At the r²SCAN+rVV10 on r²SCAN geometries level, (0001) cleavage with Ag replacing Ru atoms at the fracture plane in Ru in P63/mmc (silver sheet concentration 3.95/nm², equivalent to 1 in every 4 primitive planar cells, neutral supercell, split at an interlayer distance of 2.13 Å) (remark: the same calculation in r2SCAN missed its lab check) shows a change in relaxed cleavage energy per silver atom (energy of segregation from the crystal to the cleaved surface, negative means embrittlement) of -1.76 eV and a change in relaxed work of separation ΔW_sep/W_sep,0 relative to the pure crystal of -17.1 %.